First-principles data

Zr₂TaRh (P4/mmm, No. 123), Ta-site Sn, substitution level 1/8
functional: rev-vdW-DF2
mean density of states in a window of roughly ±0.4 eV centred on EF: 0.916 states/eV per atom